Simulation summary

compound & space group & system & functional & remark & result \\
\hline
CsCl-type CsAu & - & uniaxial [001] strain of -1.2% & SevenNet-l3i5+D3(BJ) (machine-learned potential) & - & energy difference ΔE with respect to the unstrained lattice 0.322 meV per atom; tension-positive uniaxial stress -0.225 GPa \\
GeGaSbTe4 & - & 2D form, +3.6% equibiaxial in-plane strain & DFT-PBEsol & - & energy difference ΔE with respect to the unstrained lattice 15.49 meV per atom; average in-plane stress σ2D (+ tensile, − compressive) 3.562 N/m \\
CuSn3O4 & - & sheet, +6% uniaxial strain in its plane, at right angles to a shortest lattice vector & MACE-MPA-0 (machine-learned potential) & - & energy difference ΔE with respect to the unstrained lattice 22.57 meV per atom; in-plane uniaxial stress (+ tensile, − compressive) 3.167 N/m \\
Pb2SiGe3 & P3m1, trigonal & (0001)-plane biaxial strain: +1% & PET-OMat-S (machine-learned potential) & - & energy difference ΔE with respect to the unstrained lattice 1.653 meV per atom; ⟨σ∥⟩ (tension positive) 0.889 GPa \\
Ca4ZnO5 & I4/mmm & +1.6% uniaxial strain along [001] & DFT-PBE & - & energy difference ΔE with respect to the unstrained lattice 1.612 meV per atom; tension-positive uniaxial stress 2.506 GPa \\
TiVGe2Si2 & F222 & +2.25% shear strain between [001] and [100] & MACE-MPA-0 (machine-learned potential) & - & energy difference ΔE with respect to the unstrained lattice 2.642 meV per atom; shear stress τ 2.618 GPa \\
BaMnO3 & P6_3mc, hexagonal & (0001)-plane biaxial strain: +1.5% & MACE-MPA-0 (machine-learned potential) & - & energy difference ΔE with respect to the unstrained lattice 3.607 meV per atom; ⟨σ∥⟩ (tension positive) 2.534 GPa \\
B6AlSb7 & Cm & -1.2% uniaxial strain along [100] & PET-OMAD-S+D3(BJ) (machine-learned potential) & - & energy difference ΔE with respect to the unstrained lattice 1.030 meV per atom; tension-positive uniaxial stress -1.493 GPa \\
In4NPAs2 & Pm, monoclinic & uniaxial [010] strain of -2.4% & DFT-PBE & - & energy difference ΔE with respect to the unstrained lattice 3.597 meV per atom; tension-positive uniaxial stress -1.754 GPa \\
Co3InN & Pm-3m, cubic & uniaxial [111] strain of +2% & SevenNet-l3i5 (machine-learned potential) & - & energy difference ΔE with respect to the unstrained lattice 1.312 meV per atom; tension-positive uniaxial stress 1.850 GPa \\
Hf5CuSn3 & P63/mcm & +2% biaxial strain in the (0001) plane & WC & doubtful: it includes the strain energy of another functional's geometry & energy difference ΔE with respect to the unstrained lattice 11.74 meV per atom \\
Th3Si2 & P4/mbm, tetragonal & (100) in-plane biaxial strain of +2%, no out-of-plane cell relaxation & SevenNet-l3i5 (machine-learned potential) & - & energy difference ΔE with respect to the unstrained lattice 11.97 meV per atom; ⟨σ∥⟩ (tension positive) 3.588 GPa \\
Sr2FeO3Cl & P4/nmm & +3% uniaxial strain along [110] & PET-OMat-S (machine-learned potential) & - & energy difference ΔE with respect to the unstrained lattice 6.742 meV per atom; tension-positive uniaxial stress 4.356 GPa \\
KTaO3 & Pm-3m & -2% biaxial strain in the (001) plane & DFT (r2SCAN) & - & energy difference ΔE with respect to the unstrained lattice 18.18 meV per atom; ⟨σ∥⟩ (tension positive) -11.61 GPa \\
In3P2As & Pmm2, orthorhombic & (001)-plane biaxial strain: +2% & GFN1-xTB (tight binding) & - & energy difference ΔE with respect to the unstrained lattice 4.187 meV per atom; ⟨σ∥⟩ (tension positive) 1.259 GPa \\
aktashite (Cu6Hg3As4S12) & - & uniaxial [0001] strain of +1.5% & DFT-PBEsol & - & energy difference ΔE with respect to the unstrained lattice 1.165 meV per atom; tension-positive uniaxial stress 1.256 GPa \\